Simulation summary

1. CaP₂N₄ (Cc), neutral phosphorus on the nitrogen site (site 3 of 4), 28-atom cell, from the pure elements: GGA-PBEsol ΔEf 3.96 eV
2. Ga₆Al₂NP₇ (Pm), neutral gallium vacancy (site 2 of 6), 32-atom cell: HSE06 hybrid DFT computed energy of the lowest unoccupied state relative to the highest occupied state 0.000 eV
3. KMgTlSiTe₄ (I222), silver atom occupying a magnesium lattice site, 1 in 4: r2SCAN+D3(BJ) computed max. energy gap near EF 1.514 eV, computed energy of the lowest unoccupied state relative to the highest occupied state 0.000 eV
4. AlB₂N₃ (P6₃/mcm), free-standing 2D crystal, 3 layers: HSE06 hybrid DFT computed lowest direct bandgap 4.580 eV
5. Ca₂PdNi₃As₄ (P4̄m2), gold atom occupying a palladium lattice site, 1 in 4: mBEEF density of states within about 0.4 eV of the Fermi energy 0.502 states/eV per atom
6. Zr₂Ta₃Si₄ (P2₁/c): MACE-MPA-0 (machine-learned potential) ΔHf -0.81 eV per atom
7. lukechangite Na₃Ce₂C₄O₁₂F: HSE06 hybrid DFT net magnetic moment μ 0.09 μB/atom
8. BaZnSe₂ (Pnma), (001) face, 7.6 Å film: r2SCAN meta-GGA surface energy σ 0.55 J/m2
9. Nb2Mo2C3 (C2/m): MS-B86bl density of states within about 0.4 eV of the Fermi energy 0.409 states/eV per atom
10. MgZnSiO₄ (C2/m), neutral zinc on the magnesium site (site 1 of 2), 28-atom cell, from the pure elements: PET-OMat-S (machine-learned potential) ΔEf 2.99 eV
11. La₃SnSb₂ (Immm), (100) face, 9.0 Å film: HSE06 hybrid DFT (remark: doubtful) electron affinity χ 3.55 eV
12. RuCo₂Cu (R3m): GGA-PBEsol density of states within about 0.4 eV of the Fermi energy 1.187 states/eV per atom, spin polarisation in the vicinity of the Fermi level -25.26 %, maximum atom-resolved spin moment 1.661 μB